Substitutional technetium on the gallium site in GaP (charge -1, spin 1/2, about C3v symmetry, nucleus: Tc with 4 P at 2.29 to 2.33 Å, part of the defect and with the most spin) was studied in DD-PBE0 on HSE06 geometries (remark: not checked against measurements), where its quadrupole coupling constant C<sub>Q</sub> of ⁹⁹Tc equals 40.2 MHz. Tc on Hf's site in monoclinic HfO2 (P21/c) (charge 0, spin 3/2, about C1 symmetry, nucleus: Tc with 6 O at 1.93 to 2.16 Å, part of the defect and with the most spin) was studied in hybrid DFT (HSE06) (remark: not checked against measurements), where its quadrupole coupling constant C<sub>Q</sub> of ⁹⁹Tc equals -10.1 MHz and its electric field gradient asymmetry parameter equals 0.11.